Task: estimate the r2SCAN result for NaScSiS4 (P21/m).
Answer: 3d-projected electron count per Sc site in the occupied bands 1.5, 3p-projected electron count per Si site in the occupied bands 2.2, 3p-projected electron count per S site in the occupied bands 4.8 and mean energy of the filled sulfur 3p states measured from the valence band edge -2.34 eV

Task: estimate the r2SCAN result for K2Th(AsO4)2 (P21/c).
Answer: 3p-projected electron count per K site in the occupied bands 6.0, mean energy of the filled potassium 3p states measured from the valence band edge -10.87 eV, 6d-projected electron count per Th site in the occupied bands 1.3, mean energy of the filled thorium 6d states measured from the valence band edge -2.79 eV, 5f-projected electron count per Th site in the occupied bands 0.6 and mean energy of the filled thorium 5f states measured from the valence band edge -1.58 eV